formula  space group  case  functional  remark  result
HfZrO₄  #7  N interstitial defect, polar orthorhombic phase, Hf and Zr in alternate (001) planes, charge +3, atom: N with 3 O at 1.43 Å, 2 Hf at 2.26 to 2.38 Å and 1 Zr at 2.93 Å, part of the defect  r2SCAN  -  Bader charge of N (ground state) 0.34 e
rutile TiO₂ supercell (8 formula units) containing 1 oxygen vacancy and 2 Al substituting for Ti  -  lowest arrangement found, (101) film strained 50% of the way to the lattice of RuO2, space group P1, the ideal rutile cell's axes, single domain at 0 K and fixed strain  LDA  the same calculation in r2SCAN+rVV10 missed its lab check; undoped rutile TiO2 comes out much too soft  mean static permittivity 43.5; static permittivity normal to the film 58.9; static permittivity along a 32.4; static permittivity along b 31.5; static permittivity along c 66.6
amorphous In2O3  -  O atom (bonded to 3 In; 1.81 Å from the defect) at interstitial H (charge -1; as a hydroxyl; nearest metals In at 2.6 Å, In at 2.7 Å, In at 3.0 Å, In at 3.2 Å and In at 3.2 Å)  r2SCAN  such values missed their lab check; a learned potential made the glass; it may ionize in a larger cell; metals trap two of the electrons, and in HSE06 such forms are almost never as stable as charge +1; includes a lasting rearrangement of the glass; the sign means little, as η is near 1  quadrupole coupling C_Q of ¹⁷O -2.52 MHz; field-gradient asymmetry η 0.97
HfI₄ on fluorinated monoclinic HfO₂(1̄11) with 18.3 F/nm²  -  adsorbed as the whole molecule, 0.76 per square nanometre  r2SCAN+rVV10  not checked against measurements; the surface is metastable, as it has a lower form; at best metastable, as a reacted form is lower in r2SCAN+rVV10; a bond of the surface opens  adsorption energy (negative if bound) -1.00 eV
rock-salt NbC  #225  r2SCAN-relaxed structure  r2SCAN+SOC + Boltzmann transport with a constant mean free path  not checked against measurements  transverse orbital magnetoresistance Δρ/ρ (averaged over three axes, with field times mean free path at 100 T nm) 0.26 %; transverse orbital magnetoresistance Δρ/ρ (averaged over three axes, with field times mean free path at 1000 T nm) 11 %; longitudinal orbital magnetoresistance Δρ/ρ (averaged over three axes, with field times mean free path at 100 T nm) 0.090 %; longitudinal orbital magnetoresistance Δρ/ρ (averaged over three axes, with field times mean free path at 1000 T nm) 3.0 %
bare rutile TiO2(110)  -  reaction Ti* + 2 AlCl3(g) → [2 Al in Ti's place, with 2 Cl adsorbed]* + TiCl4(g) at a top Ti atom (originally bonded to 5 O), 1.15 nm² cell  RPBE//r2SCAN+rVV10  not checked against measurements; sensitive to the slab's thickness; the new atom lies far from the old one's site  reaction energy of the conversion -2.37 eV
clean (111) surface of copper  -  N atom (bonded to N and 2 C, and to Cu of the surface) of intact adsorbed Me2NNH2, adsorbed at an areal density of 1.14/nm²  r2SCAN on r2SCAN+rVV10 geometries  the hole is probably overscreened in this small cell  Bader charge of N (with the core hole, counting its charge) -0.85 e; adsorbate's gain of Bader electrons with the core hole (which overstates the charge transfer) 0.45
gaseous CHF3⁺  -  doublet, cation of: trifluoromethane  ωB97X-D3(BJ)  -  C-H distance 1.396 Å; C-F distance (center to ligand) 1.275 Å; F-C-F angle 117 degrees; F-C-H angle 100 degrees
bare TiN(100)  -  MoO2Cl2 adsorbed on a full inhibitor layer of 1-hexyne (bound by BuCCH → C6H9* + ½ H2; 5.6 per nm²), 1.78 nm² cell, gas at 10 Pa  transition-state theory on r2SCAN+rVV10  not checked against measurements; with estimated vibrations  log10 of the equilibrium fractional coverage by the intact molecule, ignoring reactions (400 °C) -9.4
InCl₃ on clean Ir(111)  -  adsorbed as the whole molecule, 0.98 per square nanometre  vdW-DF2  the same calculation in r2SCAN+rVV10 missed its lab check; counts from the monomer, though the vapour can be largely dimers; at best metastable, as a reacted form is lower in r2SCAN+rVV10  adsorption energy (negative if bound) -1.94 eV
Cl substituting for Al at the metastable form of the coincidence interface of Al-terminated θ-CuAl2(001) with Ta-terminated WC-type TaN(0001)  -  one impurity atom per 1.08 nm², near-coincidence match of 3:15 surface cells, in-plane rotation 15°, misfit accommodated by straining TaN 0.1% and -3.7%  r2SCAN  not checked against measurements; an idealized interface, with no sites tried inside the TaN; the clean interface may be only metastable; the fracture surfaces are metastable; the host has moments that may be an artifact; the conductor would break within itself first  free-surface segregation energy from a substitutional site in bulk CuAl2 (negative if bound) (solute on the CuAl2 fracture surface) -3.92 eV
aqueous cleavage of the Ge-S bond of Ge(OH)3-SGeH3 (a cluster model of sulfur-passivated germanium) by F⁻  -  extra explicit waters: 3, etchant: 1 M, mechanism: associative  r2SCAN-D4/SMD//B3LYP-D4  this method missed its lab check; the change with temperature is unreliable  log10 of the Eyring rate per bond in s⁻¹ (80 °C, 1 mol/L of etchant) 5.5
GaN (wurtzite), Lu content 16.7% of cation sites  -  (0001) film, in-plane biaxial strain -3%, a single quasi-random Ga₄₀Lu₈N₄₈ configuration  HSE06 on r2SCAN+rVV10 geometries  this method missed its lab check  calculated band gap (counting any defect levels) 3.44 eV
bare molybdenum(110)  -  MoO2Cl2 adsorbed on a full inhibitor layer of (dimethylamino)trimethylsilane (bound by SiMe3(NMe2) → SiC5H14N* + ½ H2; 2.0 per nm²), at a gas pressure of 10 Pa, in a 1.54 nm² simulation cell  transition-state theory on rev-vdW-DF2//r2SCAN+rVV10  not checked against measurements; with estimated vibrations  log10 of the equilibrium fractional coverage by the intact molecule, ignoring reactions (400 °C) -3.6
gas-phase reaction SnEt4 + HF → SnEt3F + C2H6  -  -  r2SCAN-D4//PBE0-D3(BJ)  not checked against measurements; the barrier from the reactants' complex may be much higher  activation enthalpy at 298 K (one step, from separated reactants) 57.4 kJ/mol
nitrogen substituting for oxygen in amorphous indium zinc oxide with In:Zn = 1:3  -  site: O, original bond lengths: O–Zn 1.99 and 2.02 Å, O–In 2.13 and 2.30 Å  HISS  a learned potential made the glass; not checked against measurements, and a related check on crystals missed; a single hole may be bound too weakly; one site in one model  transition level below conduction band (+1/0) 1.62 eV; transition level below conduction band (0/-1) 1.50 eV; transition level above valence band (+1/0) 1.41 eV; transition level above valence band (0/-1) 1.53 eV
RuAl  #221  freestanding 0.78-nm-thick (111)-oriented thin film, thickness 9 atomic layers, two Al-terminated surfaces, plus an ordered top-side N adlayer, areal density 6.5 at./nm²  r2SCAN  the adsorbed layer is unstable against desorbing as molecules  density of states at the Fermi level (per atom of the conductor) 0.429 states/(eV atom)
aqueous conversion of [CeF3(OH)]⁻ (tetrahedral, doublet) to [CeF3(OH)(H2O)]⁻ (trigonal bipyramidal, doublet)  -  balanced with H2O(l)  PBE0-D3(BJ)/SMD//B3LYP-D4 with no outer waters  not checked against measurements  standard Gibbs energy change at 25 °C 3.7 kJ/mol
amorphous InGaZnO4  -  O atom (bonded to 3 In; 2.76 Å from the defect) at interstitial H (charge -1; as H on metal; nearest metals Ga at 1.6 Å, Ga at 2.6 Å, In at 2.7 Å, Zn at 2.9 Å and Ga at 3.0 Å)  r2SCAN  not checked against measurements; a learned potential made the glass; usually not the lowest form at this charge; without the cell's charged background, about 0.2 eV higher per unit of positive charge; with the core hole its sign may differ  initial-state O 1s binding-energy shift (relative to its element's mean in the defect-free film) -0.69 eV; initial-state O 1s binding-energy shift (relative to the same atom without the defect) -0.14 eV
non-crystalline In–Ga–Zn oxide with [In]:[Ga]:[Zn] = 5:1:6  -  In atom (bonded to 5 O; 3.82 Å from the defect) at an O vacancy (charge +2; the missing O was bonded to 2 In and 2 Zn; nearest metals Zn at 1.9 Å, In at 2.2 Å, In at 2.3 Å, Zn at 2.6 Å and Ga at 3.2 Å)  HSE06 on r2SCAN geometries  such values missed their lab check, which had only other elements; a learned potential made the glass  quadrupole coupling C_Q of ¹¹⁵In 300 MHz
an isolated pair of neutral F and Si atoms  -  lowest electronic state found  scalar-relativistic r2SCAN  -  highest occupied orbital energy (0.35 Å apart) -5.54 eV; highest occupied orbital energy (0.4 Å apart) -5.12 eV; highest occupied orbital energy (0.45 Å apart) -4.76 eV; highest occupied orbital energy (0.5 Å apart) -4.46 eV; highest occupied orbital energy (0.6 Å apart) -3.95 eV; highest occupied orbital energy (0.7 Å apart) -4.30 eV
MoCl₅ adsorbed on a bare RuO₂(110) slab  -  adsorbed as the whole molecule, 0.85 per square nanometre  r2SCAN+rVV10  the slab's magnetism is unchecked; the slab's magnetism is probably much exaggerated; at best metastable, as a reacted form is lower in r2SCAN+rVV10  shortest bond from adsorbate Cl to surface Ru 2.40 Å; largest change in Mo-Cl bond length on adsorption 0.296 Å
ScNiSn  #62  r2SCAN cell and atomic positions, with c > a > b  HSE06 + Boltzmann transport with a constant relaxation time  the same calculation in r2SCAN missed its lab check on Hall coefficients for a constant mean free path; so anisotropic that a polycrystal's value can lie far from the mean  ordinary weak-field Hall coefficient at 295 K (negative if electron-like) (field along a) 7.27 ×10⁻¹⁰ m³/C; ordinary weak-field Hall coefficient at 295 K (negative if electron-like) (field along b) 0.688 ×10⁻¹⁰ m³/C; ordinary weak-field Hall coefficient at 295 K (negative if electron-like) (field along c) 2.41 ×10⁻¹⁰ m³/C; ordinary weak-field Hall coefficient at 295 K (negative if electron-like) (averaged over directions) 3.45 ×10⁻¹⁰ m³/C
gas-phase reaction SbI3 → SbI2 + I  -  -  a collision-limit estimate on PBE0-D3(BJ)  not checked against measurements  log10 of an upper bound on the high-pressure rate constant in s⁻¹ (200 °C) -5.4; log10 of an upper bound on the high-pressure rate constant in s⁻¹ (300 °C) -1.5; log10 of an upper bound on the high-pressure rate constant in s⁻¹ (400 °C) 1.3